Simulation summary

| formula | symmetry | system | functional | remark | isotropic ⁴³Ca hyperfine coupling a [MHz] | axial ⁴³Ca hyperfine coupling b (A∥ = a + 2b) [MHz] |
|---|---|---|---|---|---|---|
| monoclinic HfO2 | P2_1/c | Ca–Ti defect pair (Ca_Hf–Ti_Hf), charge -1, spin 1/2, about C1 symmetry, nucleus: Ca with 7 O at 2.19 to 2.53 Å, part of the defect, 4.51 Å from the atom with the most spin | PBEsol on HSE06 geometries | this charge is never the stable one; the isotropic part lacks core polarization | -3.48 | -0.94 |